formula, space group, functional, transverse sound velocity v_t of the polycrystalline aggregate [km s⁻¹], Θ_D (elastic) [K]
Ag2 Cu1 Ir3 Ni1, "Cm, no. 8", MACE-MPA-0 (machine-learned potential), 2.052, 282.5
EuRhAl4SiGe, I4/mmm, MACE-MPA-0 (machine-learned potential), 2.897, 363.2
Rb3Lu2ScPo6, C2/m, LC-ωPBE, 1.614, 159.5
Fe5CoPd3Pt, Pmm2, EAM (force field), 2.161, 309.1
Hg1 Mg1 S1 Se1 Te6 Zn6, "Cm, no. 8", SevenNet-l3i5 (machine-learned potential), 1.825, 198.3
Ba1 Br3 I3 Pb2, "P-6, no. 174", PBEsol, 1.498, 156.5